Calculated properties

| Compound | Case | Functional | Remark | Calculated E_gap (counting any defect levels) [eV] |
|---|---|---|---|---|
| magnesium and silicon co-doped AlN, hexagonal BN-like polymorph with planarity enforced, 8.33% and 8.33% of cation sites respectively | no applied stress, one SQS realization with cell contents Al40Mg4Si4N48 | r²SCAN | the same calculation in HSE06 missed its lab check | 3.74 |